Simulation summary

| formula | space group | functional | result | measured |
|---|---|---|---|---|
| titanium dioxide-II | - | r2SCANh | electronic permittivity 6.18; lowest optical vibration at Γ 150 cm⁻¹; highest vibration at Γ, with the longitudinal shift 874 cm⁻¹ | TiO2 (rutile, P42/mnm): electronic permittivity = 7.37 (weighted mean over directions) |
| CdZnS4 | #14 | HSEsol | electronic permittivity 6.83; lowest optical vibration at Γ 59 cm⁻¹; highest vibration at Γ, with the longitudinal shift 528 cm⁻¹ | - |
| β-tantalum oxynitride | - | r2SCANh | electronic permittivity 7.36; lowest optical vibration at Γ 132 cm⁻¹; highest vibration at Γ, with the longitudinal shift 860 cm⁻¹ | - |
| Mg7BeSi16O40 | #3 | DFT-r2SCAN | electronic permittivity 2.22; lowest optical vibration at Γ 38 cm⁻¹; highest vibration at Γ, with the longitudinal shift 1232 cm⁻¹ | - |
| MoBO3 | #167 | HSE06, on the structure from r2SCAN+U | electronic permittivity 4.13 | - |
| Mg3Be2O2N2 | #166 | DFT-HSE06 | electronic permittivity 3.61; lowest optical vibration at Γ 197 cm⁻¹; highest vibration at Γ, with the longitudinal shift 997 cm⁻¹ | - |
| iridium monoboride | #216 | HSE06+D3 | electronic permittivity 41.35; lowest optical vibration at Γ 651 cm⁻¹; highest vibration at Γ, with the longitudinal shift 691 cm⁻¹ | - |
| CsRbHfWB2O9 | #4 | DFT-r2SCAN | electronic permittivity 2.63; lowest optical vibration at Γ 22 cm⁻¹; highest vibration at Γ, with the longitudinal shift 1437 cm⁻¹ | - |
| HgZnSi2As3P | #7 | r2SCANh | electronic permittivity 11.38; lowest optical vibration at Γ 34 cm⁻¹; highest vibration at Γ, with the longitudinal shift 463 cm⁻¹ | - |
| Cs2LiTaO4 | #70 | r2SCANh | electronic permittivity 2.64; lowest optical vibration at Γ -25 cm⁻¹; highest vibration at Γ, with the longitudinal shift 851 cm⁻¹ | - |
| Ca4CrTiV2O12 | #2 | HSE06, on the structure from r2SCAN+U | electronic permittivity 5.69 | - |
| NaLi7Zn4Se4S4 | #156 | DFT-r2SCAN | electronic permittivity 4.98; lowest optical vibration at Γ 64 cm⁻¹; highest vibration at Γ, with the longitudinal shift 455 cm⁻¹; mean frequency of the polar vibrations 178 cm⁻¹ | - |